Computed values

Calculations on Ge₂RuTh₂ in C2/m with DFT-r2SCAN yield a density of 10.26 g/cm³, a cohesive energy of 5.96 eV/atom and a states at Fermi level of 0.419 per eV per atom. With G0W0 with spin-orbit coupling, we obtain for defect chalcopyrite Ga₂HgSe₄ in I4̄ a calculated band gap of 1.97 eV. In experiments on Ga2HgSe4 (I-4), the band gap is 1.95 eV (300 K, unpolarized, optical absorption). Calculations on ThCr2Si2-type Ir₂Si₂Y with DFT-r2SCAN yield a phonon-limited resistivity at 300 K along the best direction in r2SCAN of 11.27 μΩ cm, a ratio of the highest to the lowest resistivity by direction in r2SCAN of 2.24, a phonon-limited resistivity at 77 K by Ziman's formula in r2SCAN of 2.49 μΩ cm, a rise of the phonon-limited resistivity with temperature at 300 K in r2SCAN of 0.385 % per K, a Drude lifetime of the electrons at 300 K in r2SCAN of 13.7 fs and a plasma energy in r2SCAN of 4.48 eV. With DFT-r2SCAN, we obtain for Ti28Al16N17 in P3m1 a density of 4.28 g/cm³, an energy above competing phases of 29 meV/atom, a cohesive energy of 5.74 eV/atom and a states at Fermi level of 0.41 per eV per atom.